Q: What does DFT-r2SCAN give for AgZn2BO4(1 0 0) [I-42m] (9.5 Å thick)?
A: The average nearest-neighbor distance ⟨dNN⟩ is 1.703 Å, the slab thickness between the outermost nuclei is 8.759 Å and the shortest interatomic distance is 1.431 Å.